DFT results

Task: estimate the r²SCAN+rVV10 result for P63/mmc Nb4AlC3(0001) on P42/mnm IrO2(101).
Answer: ideal work of separation 5.29 J/m^2, smallest cross-interface atomic separation 1.93 angstrom and work function of Nb4AlC3 minus that of IrO2 -0.77 eV